DFT results

Q: What does r²SCAN+rVV10 give for a KSiIO6(0001) slab in P312, No. 149?
A: The surface energy is 0.54 J/m².

Task: estimate the DFT (r2SCAN) result for an Al9Co2La(10-10) slab in P6/mmm, No. 191 (NM calculation).
Answer: work function 3.86 eV

Q: What does r²SCAN+rVV10 give for TaNi5TeSe in Cmmm?
A: The volume is 15.7 Å³ per atom.

Task: estimate the DFT (r2SCAN) result for BaSrSiO4 in Pnma.
Answer: shear modulus 37 GPa and Young's modulus 96 GPa

Q: What does DFT (r2SCAN) give for Zr4GaP2Te4 in P2/m, No. 10?
A: The bulk modulus is 32 GPa.

Q: What does hybrid DFT (HSE06) give for Lu2O2(CO3) (lutetium oxycarbonate) in C2/c, No. 15?
A: The computed band gap is 6.53 eV.

Q: What does r²SCAN+rVV10 give for SnGa3Co4 in Im-3m, No. 229?
A: The density is 9.42 g/cm³, the energy above competing phases is 97 meV/atom, the cohesive energy is 4.13 eV/atom and the states at Fermi level is 0.38 per eV per atom.

Q: What does DFT (r2SCAN) give for GeNb6O16 in C2/c, No. 15?
A: The volume is 12.3 Å³ per atom.

Task: estimate the r²SCAN+rVV10 result for Li2PbCdTe4 in Pmn21.
Answer: volume 33.2 Å³ per atom

Q: What does DFT (r2SCAN) give for BeNi3 in I4/mmm, No. 139?
A: The volume is 9.8 Å³ per atom.

Task: estimate the hybrid DFT (HSE06) result for MgLuLa2Si2O9F in P1, No. 1.
Answer: computed band gap 6.52 eV

Q: What does r²SCAN+U give for brookite titanium dioxide?
A: The energy of formation is -3.30 eV per atom.
In the lab, TiO2 (Pbca) shows a formation enthalpy of -941.8 kJ/mol (brookite, 298 K).

Task: estimate the DFT (r2SCAN) result for InZr4N4 in I4/mmm.
Answer: volume 14.3 Å³ per atom

Task: estimate the hybrid DFT (HSE06) result for Li4GeSe4 in Pnma, No. 62.
Answer: computed least direct gap 2.74 eV and computed band gap with spin-orbit coupling 2.47 eV

Q: What does DFT (r2SCAN) give for ZnCa4O5 in I4/m, No. 87?
A: The energy of formation is -2.84 eV per atom.

Task: estimate the HSEsol result for BeSi4O9 in C2, No. 5.
Answer: computed band gap 7.54 eV